First-principles data

Crystal	System	Method	²⁷Al C_Q [MHz]	net unpaired spin inside the atomic Voronoi polyhedron [electrons]
theta-Al2O3	vacancy-nitrogen pair (V_Al–N_O), charge +1, spin 1/2, on the Al site with 4 O at a mean 1.77 Å and the O site with 3 Al at a mean 1.83 Å, about C1 symmetry, nucleus: Al with 6 O at 1.85 to 2.00 Å, part of the defect, 2.73 Å from the atom with the most spin	r²SCAN on HSE06 geometries	6.05	0.000
Al1 N1	vacancy-scandium pair (V_Al–Sc_Al), charge -2, spin 1/2, about C1 symmetry, nucleus: Al with 4 N at 1.86 to 1.89 Å, 1.89 Å from the atom with the most spin	DD-PBE0 on HSE06 geometries	-4.52	0.003